Calculated properties

According to PBEsol, the (131) surface of YHf3N5 [Cmcm] has a specific surface energy of 1.8 J/m^2.